First-principles data

Formula	Symmetry	Method	Remark	Elastic Debye temperature [K]
Co4 Ni1 Pd3	P-6m2	PET-OMat-S (machine-learned potential)	-	380.9
Ag1 Au1 Br4 Cl2 Cs2	I4/mmm	PBEsol	-	123.8
Ag3 In1 La3	P-1	PBEsol	doubtful: it relaxed to a cell whose proportions differ from the given one's by over 8%	123.4
F6 Sr1 Te1	C2/m	PBEsol	-	245.4
Ag1 Hg1 La4 Mg1 Sn1	Pmmm	PET-OMAD-S (machine-learned potential)	doubtful: it relaxed to a cell whose proportions differ from the given one's by over 8%	156.4
Ba2LuScAu2Te6	C2/m	PBEsol	-	171.6
Al1 O3 V1	C2/m	SevenNet-0 (machine-learned potential)	-	421.1
Au1 La1 Y1 Zn1	P4mm	PBEsol	-	211.7
AgAu3Al4S2Te6	P1	PET-OMAD-S+D3(BJ) (machine-learned potential)	-	169.2
ordered Al0.5In0.5N	P4/mmm	SevenNet-0 (machine-learned potential)	-	607.2
Ta5VSi2	P-4m2	PET-OMat-S (machine-learned potential)	-	323.5
B6 C1 Na1	Amm2	r2SCAN	-	1376